Simulation summary

Q: What does DFT (r2SCAN) give for a sheet of AmOCl (remark: doubtful)?
A: The density of states within about 0.2 eV of the Fermi energy is 0.532 states/eV per atom and the spin polarisation of the electronic states near the Fermi level is 100 %.

Q: What does r2SCAN+D3(BJ) give for tantalum tungsten rhenium sulfide (TaW2ReS8) [Cm]?
A: The shortest S–neighbor distance in the first coordination shell is 2.385 Å and the longest S bond length in the first coordination shell is 2.439 Å.